Calculated properties

- Mn5Sc3Ti4O16 [P2/m, No. 10], neutral vacant oxygen site (Va_O), O-rich: r2SCAN meta-GGA E_f 5.4 eV
- Hf26Ta4Mo2C19N13 [P4/mmm], neutral N vacancy, N-rich: r2SCAN meta-GGA E_f 0.9 eV
- Ta2Te2O11 [P-1, No. 2], neutral vacant oxygen site (Va_O), O-rich: r2SCAN meta-GGA E_f 1.7 eV
- RbBa7Sc4Nb4O24 [P-43m, No. 215], neutral vacant oxygen site (Va_O), O-rich: r2SCAN meta-GGA E_f 0.2 eV